{"compound": "Nb2Mo5", "space_group": "I4/mmm", "method": "r2SCAN", "bulk elastic modulus [GPa]": 244}
{"compound": "NaGaAsH", "space_group": "P63mc", "method": "PBEsol", "bulk elastic modulus [GPa]": 36}
{"compound": "Au3Mg4", "space_group": "I4/mmm", "method": "PET-OMat-S (machine-learned potential)", "bulk elastic modulus [GPa]": 64}
{"compound": "NiZrGeAs", "space_group": "P4/nmm", "method": "PET-OMat-S (machine-learned potential)", "bulk elastic modulus [GPa]": 127}
{"compound": "KCaHgSb", "space_group": "P-43m", "system": "on the lattice of KBaHgSb", "method": "PBEsol", "bulk elastic modulus [GPa]": 13}
{"compound": "MgCdMn2Te4", "space_group": "R3m", "method": "HSE06", "remark": "not the ground state", "bulk elastic modulus [GPa]": 39}
{"compound": "Ta2W3Pb", "space_group": "Cmmm", "method": "PET-OMAD-S (machine-learned potential)", "bulk elastic modulus [GPa]": 214}
{"compound": "TiAg8", "space_group": "I4/mmm", "method": "EAM (force field)", "bulk elastic modulus [GPa]": 95}
{"compound": "Hf2Ti2Hg2AlGa", "space_group": "Pmm2", "method": "SevenNet-0 (machine-learned potential)", "bulk elastic modulus [GPa]": 105}
{"compound": "ST12 Si", "method": "PBEsol", "bulk elastic modulus [GPa]": 77, "experimental value": "Si (cubic diamond, Fd-3m): bulk modulus = 98 GPa (298 K)"}
{"compound": "FeCoNi4Zn2C2", "space_group": "I4/mmm", "method": "PET-OMat-S (machine-learned potential)", "bulk elastic modulus [GPa]": 205}
{"compound": "Ag3SO4F", "space_group": "P-43m", "method": "PBEsol", "bulk elastic modulus [GPa]": 76}
{"compound": "V3CuN", "space_group": "Pm-3m", "method": "PBEsol", "bulk elastic modulus [GPa]": 235}
{"compound": "Tl2WBr6", "space_group": "Fm-3m", "method": "PBEsol", "bulk elastic modulus [GPa]": 21}
{"compound": "CaRhCoP2", "space_group": "I-4m2", "method": "PET-OMat-S (machine-learned potential)", "bulk elastic modulus [GPa]": 112}
{"compound": "NiSn8", "space_group": "P-62m", "method": "PET-OMat-S (machine-learned potential)", "bulk elastic modulus [GPa]": 41}
{"compound": "Cd3Mg3S4Se2", "space_group": "C2/m", "method": "MACE-MPA-0+D3(BJ) (machine-learned potential)", "bulk elastic modulus [GPa]": 75}
{"compound": "LaHBrI", "space_group": "P-3m1", "method": "rev-vdW-DF2", "bulk elastic modulus [GPa]": 24}
{"compound": "Co2AlGe", "space_group": "Fm-3m", "method": "r2SCAN", "bulk elastic modulus [GPa]": 198}
{"compound": "Sr4Al5Cd", "space_group": "Amm2", "method": "SevenNet-0 (machine-learned potential)", "remark": "doubtful: it relaxed to a cell whose proportions differ from the given one's by over 8%", "bulk elastic modulus [GPa]": 32}
{"compound": "CuGaSiSe4", "space_group": "Aem2", "method": "PET-OMat-S (machine-learned potential)", "bulk elastic modulus [GPa]": 35}
{"compound": "AgAlSTe", "space_group": "I2_12_12_1", "method": "PET-OMat-S (machine-learned potential)", "bulk elastic modulus [GPa]": 44}
{"compound": "Rh2AgGe", "space_group": "Fm-3m", "method": "PBEsol", "bulk elastic modulus [GPa]": 207}
{"compound": "MgCuInTe3", "space_group": "Cm", "method": "PBEsol", "bulk elastic modulus [GPa]": 45}
{"compound": "Mn3B", "space_group": "Pnma", "method": "MACE-MPA-0 (machine-learned potential)", "bulk elastic modulus [GPa]": 207}
{"compound": "GaAlB2As4", "space_group": "P1", "method": "PET-OMat-S (machine-learned potential)", "bulk elastic modulus [GPa]": 86}
{"compound": "Ti2Pt3", "space_group": "Cmcm", "method": "PET-OMat-S (machine-learned potential)", "bulk elastic modulus [GPa]": 185}
{"compound": "Ba2ScBiO6", "space_group": "Fm-3m", "method": "MACE-MPA-0 (machine-learned potential)", "bulk elastic modulus [GPa]": 116}
{"compound": "KSrAs", "space_group": "P4/nmm", "method": "PET-OMAD-S+D3(BJ) (machine-learned potential)", "bulk elastic modulus [GPa]": 20}
{"compound": "Ag7Cd", "space_group": "Fmmm", "method": "r2SCAN", "bulk elastic modulus [GPa]": 100}
{"compound": "HgCd5S2Te4", "space_group": "P3m1", "method": "PBEsol", "bulk elastic modulus [GPa]": 45}
{"compound": "Al3NP2", "space_group": "P3m1", "method": "PBEsol", "bulk elastic modulus [GPa]": 102}